DFT-r2SCAN gives CuIn2Se4 (I-4) a formation energy of -0.51 eV per atom.
r2SCAN, of the electrons alone, at long wavelengths predicts that chalcopyrite BeGeP2 has a Δn of 0.009 and an index of refraction of 3.094.